When AuCs$_{2}$SbCl$_{6}$ [Fm$\bar{3}$m] is calculated with r2SCAN+rVV10, the compression modulus is 35 GPa.